Relaxed structures from a DFT study of CCHCHCC adsorbed on Si/Ti-terminated Ti5Si3(0001)

They can include metastable forms and reference structures, such as a clean host or a free molecule. Learned potentials proposed many of the starting structures, and made any amorphous part.

A slab (C5H2Si36Ti54, net moment 1.4 μB), relaxed in rev-vdW-DF2 with the first 48 atoms held:
97
Lattice="12.894 0 0 -6.447 11.1665 0 0 0 25" pbc="T T F"
Si 6.447 0.807 6
Si 2.525 1.458 6
Si 10.369 1.458 6
Ti 0 1.858 6
Ti 4.838 2.793 6
Ti 8.056 2.793 6
Si 0 4.529 6
Si 3.922 5.18 6
Si 8.972 5.18 6
Ti 6.447 5.58 6
Ti -1.609 6.515 6
Ti 1.609 6.515 6
Si 6.447 8.251 6
Si -2.525 8.902 6
Si 2.525 8.902 6
Ti 0 9.303 6
Ti -4.838 10.237 6
Ti 4.838 10.237 6
Ti 4.298 0 7.276
Ti 8.596 0 7.276
Ti -2.149 3.722 7.276
Ti 2.149 3.722 7.276
Ti -4.298 7.444 7.276
Ti 4.298 7.444 7.276
Ti 1.609 0.929 8.552
Ti 11.285 0.929 8.552
Ti 6.447 1.864 8.552
Si 3.922 2.264 8.552
Si 8.972 2.264 8.552
Si 0 2.915 8.552
Ti 4.838 4.651 8.552
Ti 8.056 4.651 8.552
Ti 0 5.586 8.552
Si -2.525 5.987 8.552
Si 2.525 5.987 8.552
Si 6.447 6.637 8.552
Ti -1.609 8.373 8.552
Ti 1.609 8.373 8.552
Ti 6.447 9.308 8.552
Si -3.922 9.709 8.552
Si 3.922 9.709 8.552
Si 0 10.36 8.552
Ti 4.298 0 9.829
Ti 8.596 0 9.829
Ti -2.149 3.722 9.829
Ti 2.149 3.722 9.829
Ti -4.298 7.444 9.829
Ti 4.298 7.444 9.829
Ti 4.85 2.816 11.024
Ti 8.028 2.825 11.04
Ti -1.544 6.536 11.043
Si -2.533 8.903 11.044
Si 2.567 1.472 11.144
Si 10.323 1.489 11.126
Ti 0.001 1.823 11.086
Si 0.01 4.499 11.064
Si 3.886 5.199 11.109
Si 9.035 5.198 11.115
Ti 6.462 5.558 11.054
Ti 1.573 6.543 11.082
Si 6.444 8.22 11.14
Si 2.535 8.927 11.064
Ti 0.003 9.29 11.064
Ti -4.841 10.237 11.131
Ti 4.851 10.262 11.095
Si 6.434 0.788 11.171
Ti -2.078 3.735 12.535
Ti 2.097 3.748 12.529
Ti -4.224 7.448 12.51
Ti 4.219 7.513 12.489
Ti 2.147 11.118 12.539
Ti -2.193 11.055 12.57
Ti -1.517 8.351 13.386
Ti 1.562 0.846 13.485
Ti 11.315 0.912 13.483
Si 3.85 2.206 13.505
Si 9.038 2.226 13.52
Ti 4.89 4.59 13.494
Ti 0.054 5.538 13.471
Si 6.346 6.656 13.459
Ti 1.611 8.384 13.464
Ti 6.394 9.282 13.543
Ti 6.438 2.078 13.613
Ti 8.191 4.662 13.608
Si -2.388 6.016 13.615
Si 0.023 2.845 13.725
Si 2.52 6.009 13.661
Si 3.922 9.739 13.734
Si 0 10.353 13.669
Si -4.007 9.646 13.841
C 7.626 7.92 14.43
C 6.464 3.785 14.615
C 6.567 5.172 14.885
C 8.099 7.056 15.464
C 7.592 5.766 15.718
H -4.001 7.419 16.128
H 7.999 5.19 16.555

A slab (C5H2Si36Ti54, net moment 1.7 μB), relaxed in rev-vdW-DF2 with the first 48 atoms held:
97
Lattice="12.894 0 0 -6.447 11.1665 0 0 0 25" pbc="T T F"
Si 6.447 0.807 6
Si 2.525 1.458 6
Si 10.369 1.458 6
Ti 0 1.858 6
Ti 4.838 2.793 6
Ti 8.056 2.793 6
Si 0 4.529 6
Si 3.922 5.18 6
Si 8.972 5.18 6
Ti 6.447 5.58 6
Ti -1.609 6.515 6
Ti 1.609 6.515 6
Si 6.447 8.251 6
Si -2.525 8.902 6
Si 2.525 8.902 6
Ti 0 9.303 6
Ti -4.838 10.237 6
Ti 4.838 10.237 6
Ti 4.298 0 7.276
Ti 8.596 0 7.276
Ti -2.149 3.722 7.276
Ti 2.149 3.722 7.276
Ti -4.298 7.444 7.276
Ti 4.298 7.444 7.276
Ti 1.609 0.929 8.552
Ti 11.285 0.929 8.552
Ti 6.447 1.864 8.552
Si 3.922 2.264 8.552
Si 8.972 2.264 8.552
Si 0 2.915 8.552
Ti 4.838 4.651 8.552
Ti 8.056 4.651 8.552
Ti 0 5.586 8.552
Si -2.525 5.987 8.552
Si 2.525 5.987 8.552
Si 6.447 6.637 8.552
Ti -1.609 8.373 8.552
Ti 1.609 8.373 8.552
Ti 6.447 9.308 8.552
Si -3.922 9.709 8.552
Si 3.922 9.709 8.552
Si 0 10.36 8.552
Ti 4.298 0 9.829
Ti 8.596 0 9.829
Ti -2.149 3.722 9.829
Ti 2.149 3.722 9.829
Ti -4.298 7.444 9.829
Ti 4.298 7.444 9.829
Ti -4.87 10.273 11.039
Ti 4.856 10.262 11.014
Si 6.451 0.791 11.064
Si 2.557 1.486 11.068
Si 10.334 1.476 11.109
Ti -0.002 1.837 11.097
Ti 4.862 2.812 11.075
Ti 8.038 2.82 11.072
Si 0.001 4.514 11.083
Si 3.89 5.192 11.091
Si 9.015 5.207 11.104
Ti 6.449 5.547 11.087
Ti 1.594 6.549 11.07
Ti -1.578 6.553 11.052
Si 6.454 8.228 11.108
Si -2.578 8.921 11.125
Si 2.568 8.935 11.136
Ti -0.009 9.269 11.091
Ti 4.359 0.042 12.522
Ti 8.547 0.036 12.54
Ti -2.12 3.696 12.525
Ti 2.112 3.718 12.528
Ti 4.334 7.418 12.534
Ti 8.538 7.483 12.68
Ti 8.043 4.639 13.445
Ti 0 5.635 13.431
Ti 6.435 9.493 13.445
Ti 1.616 0.98 13.472
Ti 6.441 1.847 13.457
Ti 4.799 4.646 13.469
Ti -1.568 8.328 13.469
Ti 1.575 8.356 13.483
Si 3.837 9.676 13.527
Ti 11.239 0.906 13.575
Si -2.497 5.971 13.614
Si -3.857 9.839 13.554
Si 3.962 2.296 13.662
Si 8.928 2.294 13.678
Si 2.499 6.006 13.658
Si 6.412 6.506 13.673
Si -0.007 10.312 13.717
Si -0.013 2.922 13.797
C -4.871 8.503 14.428
C 0.234 0.007 14.844
C -0.016 1.362 14.767
C 7.189 8.827 15.546
C 6.554 10.072 15.75
H 6.844 8.009 16.194
H 5.813 10.136 16.554

A slab (C5H2Si36Ti54, net moment 1.3 μB), relaxed in rev-vdW-DF2 with the first 48 atoms held:
97
Lattice="12.894 0 0 -6.447 11.1665 0 0 0 25" pbc="T T F"
Si 6.447 0.807 6
Si 2.525 1.458 6
Si 10.369 1.458 6
Ti 0 1.858 6
Ti 4.838 2.793 6
Ti 8.056 2.793 6
Si 0 4.529 6
Si 3.922 5.18 6
Si 8.972 5.18 6
Ti 6.447 5.58 6
Ti -1.609 6.515 6
Ti 1.609 6.515 6
Si 6.447 8.251 6
Si -2.525 8.902 6
Si 2.525 8.902 6
Ti 0 9.303 6
Ti -4.838 10.237 6
Ti 4.838 10.237 6
Ti 4.298 0 7.276
Ti 8.596 0 7.276
Ti -2.149 3.722 7.276
Ti 2.149 3.722 7.276
Ti -4.298 7.444 7.276
Ti 4.298 7.444 7.276
Ti 1.609 0.929 8.552
Ti 11.285 0.929 8.552
Ti 6.447 1.864 8.552
Si 3.922 2.264 8.552
Si 8.972 2.264 8.552
Si 0 2.915 8.552
Ti 4.838 4.651 8.552
Ti 8.056 4.651 8.552
Ti 0 5.586 8.552
Si -2.525 5.987 8.552
Si 2.525 5.987 8.552
Si 6.447 6.637 8.552
Ti -1.609 8.373 8.552
Ti 1.609 8.373 8.552
Ti 6.447 9.308 8.552
Si -3.922 9.709 8.552
Si 3.922 9.709 8.552
Si 0 10.36 8.552
Ti 4.298 0 9.829
Ti 8.596 0 9.829
Ti -2.149 3.722 9.829
Ti 2.149 3.722 9.829
Ti -4.298 7.444 9.829
Ti 4.298 7.444 9.829
Ti 4.864 2.793 11.023
Si -0.004 4.522 11.044
Ti 6.461 5.541 11.04
Ti -1.559 6.562 11.044
Si 6.446 0.766 11.107
Si 2.559 1.488 11.144
Si 10.34 1.472 11.14
Ti -0.002 1.855 11.132
Ti 8.045 2.816 11.054
Si 9.019 5.225 11.116
Ti 1.6 6.524 11.064
Si 6.451 8.197 11.126
Si -2.546 8.927 11.064
Si 2.551 8.899 11.064
Ti 0.005 9.259 11.083
Ti 4.866 10.237 11.094
Ti -4.868 10.257 11.085
Si 3.899 5.177 11.171
Ti -2.109 3.784 12.511
Ti -4.252 7.498 12.534
Ti 4.255 7.466 12.538
Ti -2.15 11.11 12.528
Ti 2.167 11.064 12.488
Ti 2.03 3.74 12.57
Ti 0.027 5.674 13.387
Ti 1.514 0.93 13.485
Ti 11.235 0.897 13.544
Ti 6.419 1.941 13.493
Si 3.836 2.23 13.504
Si 8.936 2.167 13.46
Si 6.447 6.714 13.52
Ti -1.625 8.445 13.471
Ti 1.62 8.37 13.463
Ti 6.448 9.344 13.482
Ti 5.018 4.537 13.611
Ti 8.132 4.762 13.609
Si -2.43 6.091 13.617
Si 2.519 5.99 13.669
Si 3.949 9.693 13.732
Si -3.972 9.765 13.723
Si 0.018 10.343 13.665
Si -0.096 2.874 13.84
C 10.669 2.645 14.431
C 6.508 3.704 14.613
C 7.762 3.1 14.884
C 10.158 3.491 15.46
C 8.788 3.695 15.714
H -2.025 4.001 16.124
H 8.491 4.339 16.549
